TASK predicts that an O vacancy with 2 N in place of 2 O beside it near the interface of amorphous Al2O3 on β-Ga2O3(-201) (1.1 Å into the amorphous Al2O3 from interface 1) (remark: one site in one model; involves a charge at which two N have bonded as N2 or its anion; the defect moves or rebonds away from this site; includes a wider rearrangement of the stack; the same calculation in HSE06 missed its lab check) has a transition level above valence band of β-Ga2O3 (+2/0) of 2.35 eV.

TASK gives a near-interface O vacancy in a-SiO2/β-Ga2O3(-201) (a-SiO2 side, 5.7 Å from interface 1, site with 2 Si nearest neighbors) (remark: one site in one model; a metastable level in HSE06; not converged with the cell's size; the same calculation in HSE06 missed its lab check) a transition level above valence band of β-Ga2O3 (+2/+1) of 2.16 eV.